{"formula": "Sn7Al2Pt3Lu10Ce2O42", "sg": "P-3m1", "xc": "DFT (r2SCAN)", "density [g/cm³]": 8.71, "E_hull (compound itself excluded from the hull) [meV/atom]": 47, "cohesive energy [eV atom⁻¹]": 6.03}
{"formula": "Al3Ge", "sg": "P2/c", "case": "NM calculation", "xc": "DFT (r2SCAN)", "volume [Å3/atom]": 18.4}
{"formula": "MoSi2-type Al2Os", "xc": "DFT (r2SCAN)", "net magnetic moment μ [μB/atom]": 0.00}
{"formula": "PdMgF6", "sg": "R-3", "observed": "density 4.21 g/cm³ (LiSbF6 type, X-ray)", "xc": "DFT (r2SCAN)", "density [g/cm³]": 4.24, "E_hull (compound itself excluded from the hull) [meV/atom]": -69, "cohesive energy [eV atom⁻¹]": 3.74}